ordered In0.5Sc0.5N(010) slab (Pmc21), slab thickness = 6.1 Å by r2SCAN -> surface energy γ 1.4 J m⁻²
Ti2Ag3(100) slab (P4/nmm), slab thickness = 5.0 Å by PBEsol+DMFT -> maximum PM-phase persistent d-shell moment 0.979 μB, largest instantaneous d-shell magnetic moment 1.903 μB, quasi-particle mass in units of the bare band mass 1.653
Cr2GaC MAX phase, Zr at the Ga position, Zr doping level: 12.5% by r²SCAN+rVV10 -> density of states N(E) averaged over approximately E_F ± 0.4 eV 0.757 states/eV per atom
Ti3Nb13 (Amm2), Sn at the Nb position (site 3 of 7), 1 out of 26 by r²SCAN+SOC (remark: doubtful: it includes the strain energy of another functional's geometry) -> ΔE_sub -0.8 eV
ordered Si0.5Sn0.5(001) slab (I213), 3.6 Å film with H-terminated surfaces by HSEsol -> IP 5.1 eV
Zr2MnRh, (110)-oriented slab, thickness ≈ 11 Å, Fe substituted for the outermost Mn by r2SCAN -> work function Φ 4.1 eV
ordered LaSe0.8S0.2(100) slab (I4/mmm), slab thickness = 4.2 Å by r2SCAN -> ⟨d_NN⟩ 2.882 Å, slab thickness between the outermost nuclei 2.634 Å, minimum interatomic distance 2.772 Å
Mg2GeSe4 (I-42m) by PBEsol -> average electron effective mass 0.72 m₀